DFT results

Q: What does AM05 give for Bi4Se3SI4 [No. 6] (remark: doubtful: it relaxed to a cell whose proportions differ from the given one's by over 8%)?
A: The theoretical band-gap energy is 1.59 eV.

Q: What does GGA-PBE give for the (100) surface of α-PbO2-type GeO2 [Pbcn] (6.5 Å film)?
A: The theoretical band-gap energy is 2.12 eV.
Experiment gives bulk GeO2 (rutile, P42/mnm) a band gap of 4.68 eV.

Task: estimate the HSEsol result for ordered CdS0.5Se0.5 [No. 156].
Answer: theoretical band-gap energy 1.52 eV

Task: estimate the HSE06@PBE result for NaCl-type LiI (0 0 1) (11.8 Å film).
Answer: theoretical band-gap energy 5.20 eV
Experiment gives bulk LiI (rock salt, Fm-3m) a band gap of 6.1 eV (mostly low-temperature values).

Task: estimate the DFT-LDA result for the (110) surface of CsCl-type LiAg [Pm-3m] (11.1 Å film).
Answer: theoretical band-gap energy 0.00 eV

Q: What does GGA-PBEsol give for MgPb (1 1 0) [No. 123] (15.7 Å film)?
A: The theoretical band-gap energy is 0.00 eV.

Q: What does revTPSS give for cubic CsO4Cl (0 0 1) [No. 216] (8.1 Å film)?
A: The theoretical band-gap energy is 6.01 eV.

Q: What does DFT-LDA give for a slab model of the (001) surface of LuS (about 11 Å thick)?
A: The theoretical band-gap energy is 0.00 eV.

Task: estimate the HSE06@PBE result for a slab model of the (100) surface of ZrO2 (about 8 Å thick, with S for the outermost O).
Answer: theoretical band-gap energy 2.52 eV

Task: estimate the r²SCAN result for RhAuPb4 [No. 97].
Answer: theoretical band-gap energy 0.00 eV

Task: estimate the GGA-PBEsol result for RuIrGeSi (1 1 0) [No. 99] (4.1 Å film).
Answer: theoretical band-gap energy 0.00 eV

Task: estimate the revPBE result for Bi2O2Se (1 0 1) [No. 139] (11.2 Å film).
Answer: theoretical band-gap energy 1.36 eV